DFT results

1. AlAsGa2P2 in I-4m2: DFT (r2SCAN) (remark: doubtful) conduction-band effective mass 0.36 mₑ
2. C2N2Ti3V in Cmmm: DFT (r2SCAN) electronic density of states near the Fermi level (within about 0.2 eV) 0.442 states/eV per atom
3. Al2As4Ga3P in R3m, -1.6% uniaxial strain parallel to [11-20]: hybrid DFT (HSE06) theoretical Eg (direct) 1.915 eV, E(ε) − E(0) 2.292 meV per atom, tension-positive uniaxial stress -2.061 GPa
4. ordered Al0.25In0.75Se in Pm-3m: AM05 atomic volume 23.6 Å3/atom
5. AlHfTi6 in P-6m2, +0.5% (0001) biaxial strain: DFT (PBEsol) (remark: without LO-TO splitting) highest-frequency Γ mode without LO–TO splitting 281 cm⁻¹
6. BaGeLi2S2Se2 in Fmm2: r2SCAN+SOC atomic volume 24.2 Å3/atom
7. BGaP4Sc2 in Pm: rev-vdW-DF2 electronic density of states near the Fermi level (within about 0.2 eV) 0.211 states/eV per atom
8. ordered Cd0.2Hg0.8Te in R3m: PET-MAD-S 1.6 (machine-learned potential) B0 38 GPa